Computed values

Zn in place of one Si atom in the top plane of the Si/Ti-terminated C54-TiSi2(131) surface, axes a < b < c; rev-vdW-DF2 (remark: this method missed its lab check on pure metals); E_sub (Zn replacing Si, solid Zn and Si as references) 0.57 eV; E_seg (vs. equivalent site 4.6 Å deep, negative when this site is preferred) -0.51 eV